Simulation summary

According to r2SCAN, an O atom (bonded to 1 In and 3 Ga; 3.99 Å from the defect) at an O vacancy holding one H (charge +1; as H on metal; the missing O was bonded to 1 In and 2 Ga; nearest metals Ga at 1.8 Å, Ga at 1.9 Å, In at 2.1 Å, Ga at 3.0 Å and Ga at 3.3 Å) in non-crystalline In-Ga oxide of metal composition In:Ga = 1:2 (remark: such values missed their lab check; a learned potential made the glass) has a ¹⁷O quadrupolar coupling constant C_Q of 2.35 MHz and a η (EFG) of 0.38. According to HSE06 on r2SCAN geometries, an O atom (bonded to 3 Ga; 3.05 Å from the defect) at an O vacancy with one H 2.0 Å away (charge -1; as H on metal; the missing O was bonded to 2 Ga and 2 Zn; the metals nearest to the vacant site are Ga at 1.5 Å, Zn at 1.6 Å, Ga at 2.0 Å, Zn at 2.7 Å and Zn at 2.8 Å) in non-crystalline Ga-Zn oxide of metal composition Ga:Zn = 2:1 (remark: such values missed their lab check; a learned potential made the glass; metals trap two of the electrons) has a ¹⁷O quadrupolar coupling constant C_Q of 6.04 MHz.